Computed values

- NbMo₃S₈ (P6̄m2): rev-vdW-DF2 a-axis lattice constant 3.206 Å, c 24.48 Å, crystal density 4.858 g/cm³, average nearest-neighbor distance ⟨d_NN⟩ 2.426 Å
- hcp Re (P63/mmc): PET-OMat-S (machine-learned potential) (remark: without LO-TO splitting) top zone-centre optical mode 110 cm^-1
- TiIrSi₄ (Amm2): SevenNet-l3i5 (machine-learned potential) frequency of the lowest Γ-point optical mode (negative values denote imaginary frequencies) 62.59 cm^-1
- In₂Ga₂SeTe₃ (Fmm2), -0.75% isotropic strain within the (001) plane: DFT-LDA d_max from Ga to its first coordination shell 2.637 Å, strain perpendicular to the (001) plane 0.552 %